DFT results

Sn₃Ba₄GeO₁₂ (P1) / MACE-MPA-0 (machine-learned potential) (remark: doubtful: the cell and its end members may not have kept one structure) / energy of mixing from BaGeO3 and BaSnO3 in the P212121 structure 9.135 meV/atom
SnBa₂GeO₆ (P2₁) / DFT (LDA) (remark: doubtful: it includes the strain energy of another functional's geometry) / energy of mixing from BaGeO3 and BaSnO3 in the P212121 structure 9.853 meV/atom